an N vacancy near the interface of Si2N2O on Si(001), 2.4 Å into the amorphous Si2N2O from interface 1, at a site bonded to 3 Si by r²SCAN (remark: one site in one model; one charge is only metastable; the defect moves or rebonds away from this site; the same calculation in HSE06 missed its lab check) => thermodynamic transition level ε(+1/0) relative to the Si valence band maximum 1.32 eV, thermodynamic transition level ε(+1/-1) relative to the Si valence band maximum 0.95 eV
interstitial hydrogen near the Si(001)/SiO2 interface (model 3), 1.3 Å into the amorphous SiO2 from interface 1, bonded to 1 Si at charge +1, bonded to 1 Si at charge -1 by r²SCAN (remark: one site in one model; one charge is only metastable; its rebonding leaves an atom further out short of a bond; the H stays a proton, with its electrons on the stack's own atoms; the same calculation in HSE06 missed its lab check) => thermodynamic transition level ε(+1/0) relative to the Si valence band maximum 1.23 eV, thermodynamic transition level ε(0/-1) relative to the Si valence band maximum 0.83 eV
vacant Si site near the boundary between HfSiO4 and a Si(001) substrate, 3.1 Å into the Si from interface 1, the upper (001) face of Si against HfSiO4, at a site bonded to 4 Si by HISS (remark: one site in one model; one charge is only metastable; includes a wider rearrangement of the stack; the defect moves or rebonds away from this site; the same calculation in HSE06 missed its lab check) => thermodynamic transition level ε(0/-1) relative to the Si valence band maximum 1.70 eV